First-principles data

TaFe2 (I4/mmm) by r²SCAN -> rms Fermi velocity 5.29 10⁵ m/s, majority-minus-minority spin difference in the squared Drude plasma frequency Δ(ω_p²) 2.9 eV²
BiHg2BeF7 (P1) by HSE06 -> calculated energy gap 3.93 eV
CaAuBi (P63mc) by r²SCAN+rVV10 -> ρ 9.62 g/cm^3, formation energy with respect to competing phases 38 meV per atom, cohesive energy Ec 3.61 eV per atom, total density of states (TDOS) at EF 0.05 per eV per atom
Hf2O (Pnnm) by r²SCAN -> ρ 13.63 g/cm^3, formation energy with respect to competing phases 44 meV per atom, total density of states (TDOS) at EF 0.24 per eV per atom